First-principles data

tetragonal AlGa4As5 (I-4) was studied in MACE-MPA-0 (machine-learned potential) (remark: without LO-TO splitting), where its highest zone-center phonon frequency equals 325 cm⁻¹. Within DFT-r2SCAN, tetragonal Au7LuCa2P3 (I-4m2) (remark: without LO-TO splitting) is found to have a highest zone-center phonon frequency of 331 cm⁻¹. Within PET-MAD-S 1.6 (machine-learned potential), tetragonal LiPbSeF (P4/nmm) (remark: without LO-TO splitting) is found to have a highest zone-center phonon frequency of 401 cm⁻¹. tetragonal Al2CuAgS4 (I-42m) was studied in PET-MAD-S 1.6 (machine-learned potential) (remark: without LO-TO splitting), where its highest zone-center phonon frequency equals 444 cm⁻¹. tetragonal ZnTa2O6 (zinc tantalate) (P4_2/mnm) was studied in MACE-MPA-0 (machine-learned potential) (remark: without LO-TO splitting), where its highest zone-center phonon frequency equals 854 cm⁻¹. Within rev-vdW-DF2, trigonal Hf3TeS5 (P31m) (remark: without LO-TO splitting) is found to have a highest zone-center phonon frequency of 312 cm⁻¹. tetragonal AlHg2Cu5 (I4/mmm) was studied in DFT-PBEsol (remark: without LO-TO splitting), where its highest zone-center phonon frequency equals 299 cm⁻¹. MgHg2S3 (Cc) was studied in DFT-PBEsol (remark: without LO-TO splitting), where its highest zone-center phonon frequency equals 346 cm⁻¹. tetragonal NiCo2Ge (P4/mmm) was studied in DFT-r2SCAN (remark: without LO-TO splitting), where its highest zone-center phonon frequency equals 286 cm⁻¹. Within PET-OMAD-S+D3(BJ) (machine-learned potential), Zr2N2BrI (Pmm2) (remark: without LO-TO splitting) is found to have a highest zone-center phonon frequency of 646 cm⁻¹. triclinic C10H12N2O8S2 (P-1) (under 2 GPa pressure) was studied in r2SCAN+D3(BJ) (remark: without LO-TO splitting), where its highest zone-center phonon frequency equals 3302 cm⁻¹. Within DFT-PBEsol, tetragonal GaPd4Pt4 (I4/mmm) (remark: without LO-TO splitting) is found to have a highest zone-center phonon frequency of 219 cm⁻¹. Within MACE-MPA-0 (machine-learned potential), orthorhombic Cr2MoGe (Ama2) (remark: without LO-TO splitting) is found to have a highest zone-center phonon frequency of 245 cm⁻¹. Within DFT-PBEsol, monoclinic HgPbCaO2Cl2 (Cm) (remark: without LO-TO splitting) is found to have a highest zone-center phonon frequency of 585 cm⁻¹. Within rVV10, monoclinic C28H10F8Te4 (P2_1/c) (remark: without LO-TO splitting) is found to have a highest zone-center phonon frequency of 3173 cm⁻¹. rhombohedral InSbS2 (R3m) was studied in rVV10 (remark: without LO-TO splitting), where its highest zone-center phonon frequency equals 229 cm⁻¹. Within MACE-MPA-0 (machine-learned potential), trigonal Ir2CoTi3Si3 (P3m1) (remark: without LO-TO splitting) is found to have a highest zone-center phonon frequency of 289 cm⁻¹. Within PET-OMAD-S (machine-learned potential), rhombohedral Cd6BeTe7 (R3) (remark: without LO-TO splitting) is found to have a highest zone-center phonon frequency of 414 cm⁻¹. Within MACE-MPA-0 (machine-learned potential), tetragonal Au6GeSO8 (I4_1/amd) (remark: without LO-TO splitting) is found to have a highest zone-center phonon frequency of 879 cm⁻¹. Within MACE-MPA-0 (machine-learned potential), orthorhombic Hf3Pb2SrO9 (Cmmm) (remark: without LO-TO splitting) is found to have a highest zone-center phonon frequency of 776 cm⁻¹. tetragonal Pt4Co5Ti (P4/mmm) was studied in PET-OMat-S (machine-learned potential) (remark: without LO-TO splitting), where its highest zone-center phonon frequency equals 213 cm⁻¹. Within DFT-PBEsol, cubic NbTaCs6S8 (P-43m) (remark: without LO-TO splitting) is found to have a highest zone-center phonon frequency of 423 cm⁻¹. Within DFT-PBEsol, monoclinic Zr2BiNaO6 (C2/m) (remark: without LO-TO splitting) is found to have a highest zone-center phonon frequency of 746 cm⁻¹. Within GAM, tetragonal AgPdK5O2 (P4/mmm) (remark: without LO-TO splitting) is found to have a highest zone-center phonon frequency of 413 cm⁻¹.